DFT results

dicobalt hexacarbonyl tert-butylacetylene adsorbed on a free monolayer of WSe2, non-dissociative adsorption, θ = 0.66 nm⁻² by r2SCAN+rVV10 => shortest nonbonded distance from adsorbate H to surface Se 2.69 Å, largest change in Co-C bond length on adsorption -0.013 Å, largest change in Co-Co bond length on adsorption 0.012 Å